First-principles data

Crystal; System; Functional; Remark; Energy of the transition state less that on the clean surface, both relative to the gas [eV]
the reaction CH3CH2I* → CH3CHI* + H* on Ru(0001) precovered with 2.0 CH2CHCHCH2 per nm²; 1.02 nm² cell; RPBE//rev-vdW-DF2; "only an estimate, as no saddle converged; the clean surface's value is doubtful; further bonds break past the saddle; the top lies below the separated reactants or products"; 0.73
formation of CH3CH(CH3)O* and H* from CH3CH(CH3)OH* on the Rh(111) slab with Cp preadsorbed at a surface density of 1.9 nm⁻²; A = 1.57 nm²; r2SCAN+rVV10//rev-vdW-DF2; "the same calculation in rev-vdW-DF2 missed its lab check on clean surfaces' barriers; the slab's lower magnetic state isn't used; the clean surface's cell may differ in width"; -0.07